crystal, system, functional, remark, result
CoSi2(110) contact to Si(110) with carbon substituted for silicon at the interface, 1.59×10¹⁴ per cm², r2SCAN, another sort of site lies lower; a lone dopant may differ; an idealized interface; this method failed its lab check, electron Schottky barrier height 0.35 eV; ΦBp 0.43 eV
epitaxial Lu2O3 on Si(111), -, r²SCAN with dielectric-dependent hybrid r²SCAN band edges, this method failed its lab check, valence band offset (barrier for holes) 2.51 eV; CBM of Lu2O3 above the VBM of Si 3.60 eV
film of full-Heusler Co2MnAl(100) on tetragonal Sn(110), -, r²SCAN+rVV10, -, work of separation W_sep 3.08 J/m2; minimum atom–atom distance between film and substrate 2.46 angstrom; contact potential difference Φ(Co2MnAl) − Φ(Sn) -0.17 eV
"B3 BeTe(100) on top of tetragonal InGaAs2(001) [zincblende (100)], coincidence cell 4", -, r²SCAN+rVV10 with dielectric-dependent hybrid r²SCAN band edges, not checked against measurements, band offset VBM(BeTe) − VBM(InGaAs2) -0.26 eV; band offset CBM(BeTe) − CBM(InGaAs2) 1.87 eV
"crystalline Ir3Cu–amorphous HfSiO4 interface, interfacial oxygen 7 nm⁻²", -, r²SCAN with HSE06 band edges, a learned potential made the glass; doubtful, hole Schottky barrier 2.354 eV
In0.3125Al0.6875As0.375Sb0.625/Al0.3125Ga0.6875As0.0625Sb0.9375 heterojunction on InAs(001), -, HSE06 + SOC, -, band offset CBM(Al0.3125Ga0.6875As0.0625Sb0.9375) − CBM(In0.3125Al0.6875As0.375Sb0.625) -0.019 eV; band offset VBM(In0.3125Al0.6875As0.375Sb0.625) − VBM(Al0.3125Ga0.6875As0.0625Sb0.9375) -0.321 eV; theoretical band gap Eg of In0.3125Al0.6875As0.375Sb0.625 1.315 eV; theoretical band gap Eg of Al0.3125Ga0.6875As0.0625Sb0.9375 0.975 eV
NiGe/AlGaAs2(110), -, r²SCAN with HSE06 band edges, this method failed a lab check: a barrier's change between two contacts on one III–V crystal; this method failed a lab check: a barrier's change between two nitrides or other such compounds on Si or Ge, electron Schottky barrier 0.88 eV; hole Schottky barrier 0.86 eV
TiAl2 on β-Ga2O3(010), -, r²SCAN with HSE06 band edges, this method failed its lab check, electron Schottky barrier 0.00 eV; hole Schottky barrier 4.18 eV